Computed values

## amorphous HfO2 with 6.7 OH per nm², reaction [C4H4N]* + HfCl4 → Cl* + [C4H4N]HfCl3 at a full inhibitor layer of pyrrole (bound by pyrrole + OH* → C4H4N* + H2O; 3.3 per nm²), 1.19 nm² cell, gas at 10 Pa
transition-state theory on r2SCAN+rVV10 results
remark: not checked against measurements; from a constrained structure, not a true saddle; one patch of a glass that a learned potential made; the products lie above the transition state; with estimated vibrations
activation energy for reaction out of the adsorbed state from the Arrhenius equation at 250 °C: 0.51 eV
log10 of the attempt frequency for reaction from the adsorbed state in s⁻¹ at 250 °C: 13.1
log10 of the rate constant from the adsorbed state in s⁻¹ at 250 °C: 8.2
base-10 logarithm of the reactive sticking coefficient, 250 °C: -1.1

## dried a-SiO₂ with strained, exposed Si sites and 1.4 free OH/nm², reaction O-H* + GeCl4 → O-GeCl3* + HCl, surface cell area 1.45 nm², p = 10 Pa
transition-state theory on ωB97M-V//r2SCAN+rVV10 results
remark: r2SCAN+rVV10 missed its lab check on sticking probabilities; one patch of a glass that a learned potential made; the slab has a lower form
activation energy for reaction out of the adsorbed state from the Arrhenius equation at 250 °C: 1.15 eV
log10 of the rate constant from the adsorbed state in s⁻¹ at 250 °C: 0.4
decadic logarithm of the reverse reaction rate constant, k in s⁻¹, at 250 °C: 1.5
base-10 logarithm of the reactive sticking coefficient, 250 °C: -10.6

## β-Si₃N₄(0001) with 6.0 OH/nm² and 6.0 NH/nm², reaction O-H* + SiMe3(NMe2) → O-SiMe3* + HNMe2 (SiMe3(NMe2) = (dimethylamino)trimethylsilane), surface cell area 1.50 nm², p = 10 Pa
transition-state theory on optB88-vdW//r2SCAN+rVV10 results
remark: r2SCAN+rVV10 missed its lab check on sticking probabilities; a higher saddle may lie on the way; the saddle covers only part of the step; the slab has a lower form
activation energy for reaction out of the adsorbed state from the Arrhenius equation at 250 °C: 0.73 eV
log10 of the rate constant from the adsorbed state in s⁻¹ at 250 °C: 3.6
decadic logarithm of the reverse reaction rate constant, k in s⁻¹, at 250 °C: -1.4
base-10 logarithm of the reactive sticking coefficient, 250 °C: -4.2

## bare tungsten(110), reaction HfCp(NMe2)3 → C11H22HfN3* + H* (by C-H scission; HfCp(NMe2)3 = (cyclopentadienyl)tris(dimethylamido)hafnium) at a full inhibitor layer of diethyl sulfide (bound by Et2S → C2H5S* + C2H5*; 2.7 per nm²), less one molecule per cell,, surface cell area 1.48 nm², p = 10 Pa
transition-state theory on r2SCAN+rVV10 results
remark: not checked against measurements; an unconfirmed saddle; the inhibitors move aside, over an unknown barrier; with estimated vibrations
activation energy for reaction out of the adsorbed state from the Arrhenius equation at 250 °C: 0.36 eV
log10 of the attempt frequency for reaction from the adsorbed state in s⁻¹ at 250 °C: 13.1
log10 of the rate constant from the adsorbed state in s⁻¹ at 250 °C: 9.7
decadic logarithm of the reverse reaction rate constant, k in s⁻¹, at 250 °C: 5.7
base-10 logarithm of the reactive sticking coefficient, 250 °C: -3.0

## amorphous Al₂O₃ with 7.2 OH/nm², reaction [C4H11O3Si]* + Mo(CO)6 → [C4H11O3Si]Mo(CO)5* + CO at a full inhibitor layer of butyltrihydroxysilane (bound by Si(nBu)(OH)3 + OH* → SiC4H11O3* + H2O; 3.6 per nm²), less one molecule per cell,, surface cell area 1.11 nm², p = 10 Pa
transition-state theory on ωB97M-V//r2SCAN+rVV10 results
remark: not checked against measurements; one patch of a glass that a learned potential made; the reference layer relaxed to a lower form; the slab has a lower form; with estimated vibrations
activation energy for reaction out of the adsorbed state from the Arrhenius equation at 250 °C: 1.29 eV
log10 of the rate constant from the adsorbed state in s⁻¹ at 250 °C: 0.1
decadic logarithm of the reverse reaction rate constant, k in s⁻¹, at 250 °C: 7.2
base-10 logarithm of the reactive sticking coefficient, 250 °C: -9.6

## bare TiN(100), reaction MoCp2H2 → MoH2(C5H5)* + C5H5* (MoCp2H2 = bis(cyclopentadienyl)dihydridomolybdenum) at a full inhibitor layer of acetylacetone (enol) (bound by Hacac → C5H7O2* + ½ H2; 3.4 per nm²), less one molecule per cell,, 1.78 nm² cell, gas at 10 Pa
transition-state theory on r2SCAN+rVV10 results
remark: not checked against measurements; a structure isn't fully relaxed; from a constrained structure, not a true saddle; its electronic state is in doubt; with estimated vibrations
activation energy for reaction out of the adsorbed state from the Arrhenius equation at 250 °C: 3.75 eV
log10 of the attempt frequency for reaction from the adsorbed state in s⁻¹ at 250 °C: 12.3
log10 of the rate constant from the adsorbed state in s⁻¹ at 250 °C: -23.9
base-10 logarithm of the reactive sticking coefficient, 250 °C: -36.9

## bare ruthenium(0001), reaction Hf(NMe2)4 → C8H23HfN4* + H* (by C-H scission; Hf(NMe2)4 = tetrakis(dimethylamido)hafnium) at a full inhibitor layer of acetic acid (bound by AcOH → C2H3O2* + ½ H2; 7.6 per nm²), surface cell area 1.57 nm², p = 10 Pa
transition-state theory on optB88-vdW//r2SCAN+rVV10 results
remark: not checked against measurements; a higher saddle may lie on the way; the inhibitors move aside, over an unknown barrier; with estimated vibrations
activation energy for reaction out of the adsorbed state from the Arrhenius equation at 250 °C: 2.78 eV
log10 of the rate constant from the adsorbed state in s⁻¹ at 250 °C: -18.1
base-10 logarithm of the reactive sticking coefficient, 250 °C: -30.8

## amorphous MoO₃ with an OH density of 4.1 nm⁻², as a model of native Mo oxide, reaction O-H* + MoO2Cl2 → O-MoO2Cl* + HCl, surface cell area 1.46 nm², p = 10 Pa
transition-state theory on HSE06-D3(BJ)//r2SCAN+rVV10 results
remark: r2SCAN+rVV10 missed its lab check on sticking probabilities; an upper limit; from a constrained structure, not a true saddle; one patch of a glass that a learned potential made; with estimated vibrations
activation energy for reaction out of the adsorbed state from the Arrhenius equation at 250 °C: 1.07 eV
log10 of the rate constant from the adsorbed state in s⁻¹ at 250 °C: 2.8
base-10 logarithm of the reactive sticking coefficient, 250 °C: -7.9

## bare Cu(111), reaction SiMe3(OMe) → C4H11OSi* + H* (by C-H scission; SiMe3(OMe) = methoxytrimethylsilane), 0.88 nm² cell, gas at 10 Pa
transition-state theory on r2SCAN+rVV10 results
remark: this method missed its lab check on sticking probabilities
activation energy for reaction out of the adsorbed state from the Arrhenius equation at 250 °C: 1.07 eV
log10 of the attempt frequency for reaction from the adsorbed state in s⁻¹ at 250 °C: 12.2
log10 of the rate constant from the adsorbed state in s⁻¹ at 250 °C: 1.9
decadic logarithm of the reverse reaction rate constant, k in s⁻¹, at 250 °C: 5.0
base-10 logarithm of the reactive sticking coefficient, 250 °C: -9.4

## bare molybdenum(110), reaction MoCl5 → MoCl4* + Cl* at a full inhibitor layer of butanethiol (bound by BuSH → C4H9S* + ½ H2; 5.9 per nm²), surface cell area 1.54 nm², p = 10 Pa
transition-state theory on rev-vdW-DF2//r2SCAN+rVV10 results
remark: not checked against measurements; each molecule is taken to wait as the bound ion; from a constrained structure, not a true saddle; the adsorbed precursor is ionized, so this holds only at about one per cell; the inhibitors move aside, over an unknown barrier; the top may be a constrained point on the way into the layer; with estimated vibrations
activation energy for reaction out of the adsorbed state from the Arrhenius equation at 400 °C: 2.13 eV
log10 of the rate constant from the adsorbed state in s⁻¹ at 400 °C: -3.6
log₁₀ of the forward reaction rate per surface site (s⁻¹) at 400 °C, back reaction ignored: -7.5